Formula  Space group  Theory  DOS at E_F with SOC [per eV per atom]
hexagonal SrPdAu4  P-6m2  r2SCAN meta-GGA  0.27